Calculated properties

Q: What does r²SCAN give for an O atom (bonded to 2 Ga and 2 Zn; 2.97 Å from the defect) at an O vacancy (charge +2; the missing O was bonded to 2 In and 2 Zn; nearest metals Zn at 2.1 Å, In at 2.3 Å, In at 2.4 Å, Zn at 2.6 Å and Ga at 3.2 Å) in amorphous InGaZnO4 (a-InGaZnO4) (remark: such values missed their lab check; a learned potential made the glass)?
A: The ¹⁷O QCC (C_Q) is 2.63 MHz and the electric-field-gradient (EFG) asymmetry η is 0.60.